First-principles data

HISS run on F interstitial near the amorphous Al2O3/amorphous InGaZn4O7 interface, 0.1 Å from interface 1 in a-Al2O3, coordinated by 1 Al and 1 Zn in the +1 charge state and by 2 Al in the -1 charge state (remark: one site in one model; shallow levels aren't counted; includes a wider rearrangement of the stack; the defect moves or rebonds away from this site) finished: stable charge with the Fermi level at the VBM of amorphous InGaZn4O7 = 1 e, stable charge with the Fermi level at the CBM of amorphous InGaZn4O7 = -1 e
TASK run on W substituting for Zn, with H added, near the a-HfO2/a-InGaZn4O7 interface, 2.7 Å into the a-InGaZn4O7 from interface 1 (remark: one site in one model; shallow levels aren't counted; includes a wider rearrangement of the stack; its depth differs with its charge) finished: stable charge with the Fermi level at the VBM of amorphous InGaZn4O7 = 5 e, stable charge with the Fermi level at the CBM of amorphous InGaZn4O7 = 2 e